DFT results

| crystal | system | method | I-H distance (bond that the reaction breaks) [Å] | I-H Mayer bond order (bond that the reaction breaks) | Ni-I distance (bond that the reaction forms) [Å] | Ni-I Mayer bond order (bond that the reaction forms) | Ni-H distance (bond that the reaction forms) [Å] | Ni-H Mayer bond order (bond that the reaction forms) |
|---|---|---|---|---|---|---|---|---|
| reactant-side complex (gas-phase oxidative addition, NiCl2 + HI → NiHCl2I) | triplet multiplicity | ωB97X-D3(BJ) | 1.61 | 0.96 | 2.63 | 0.52 | 3.24 | 0.00 |